Calculated properties

| Formula | Space group | Theory | Result |
|---|---|---|---|
| C$_{8}$H$_{20}$N$_{2}$O$_{2}$S | No. 15 | r2SCAN+rVV10 | N 2p electron count per atom (filled states) 3.9; mean energy of the filled nitrogen 2p states measured from the valence band edge -4.29 eV; S 3p electron count per atom (filled states) 1.4; mean energy of the filled sulfur 3p states measured from the valence band edge -7.03 eV |
| KAgHgSe2 | C2/m | r2SCAN+rVV10 | K 3p electron count per atom (filled states) 6.0; mean energy of the filled potassium 3p states measured from the valence band edge -13.98 eV; Ag 4d electron count per atom (filled states) 9.8; mean energy of the filled silver 4d states measured from the valence band edge -3.87 eV; Hg 5d electron count per atom (filled states) 9.9; mean energy of the filled mercury 5d states measured from the valence band edge -7.07 eV |
| Pd$_{9}$AuSn$_{2}$ | No. 123 | r2SCAN | Pd 4d electron count per atom (filled states) 9.4; occupied Pd 4d band center relative to the Fermi level -2.56 eV; Au 5d electron count per atom (filled states) 9.7; occupied Au 5d band center relative to the Fermi level -4.10 eV; Sn 5s electron count per atom (filled states) 1.4; occupied Sn 5s band center relative to the Fermi level -7.90 eV |
| laitakarite (Bi$_{4}$Se$_{2}$S) | - | r2SCAN+rVV10 | Bi 6s electron count per atom (filled states) 1.9; occupied Bi 6s band center relative to the Fermi level -10.88 eV; Bi 6p electron count per atom (filled states) 2.7; Se 4p electron count per atom (filled states) 4.5; occupied Se 4p band center relative to the Fermi level -3.40 eV; S 3p electron count per atom (filled states) 4.7 |